DFT results

| Crystal | Case | Method | Remark | (+1/0) charge transition level above the VBM of monoclinic HfO$_2$ [eV] |
|---|---|---|---|---|
| near-interfacial V_O defect containing 2 added H atoms, m-HfO$_2$(001) on a-SiO$_2$ | within monoclinic HfO$_2$, 0.2 Å away from interface no. 1 | r2SCAN | one site in one model; a metastable level in HSE06; includes a wider rearrangement of the stack; the same calculation in HSE06 missed its lab check | 1.68 |